{"formula": "isolated slab of 5 cation layers cleaved from bulk Fm-3m fluorite CeO₂ parallel to (111)", "case": "1 × (O → 2 Cl) per face per cell, cell area 51 Å²", "xc": "r2SCAN+rVV10", "remark": "not checked against measurements", "mean bond length of Cl bound to 3 cations (at the surface) [Å]": 2.99, "mean Bader charge of Cl bound to 3 cations (at the surface) [e]": -0.67, "mean bond length of O bound to 3 cations (at the surface) [Å]": 2.25, "mean Bader charge of O bound to 3 cations (at the surface) [e]": -1.13, "mean bond length of O bound to 4 cations (at the surface) [Å]": 2.36, "mean Bader charge of O bound to 4 cations (at the surface) [e]": -1.18}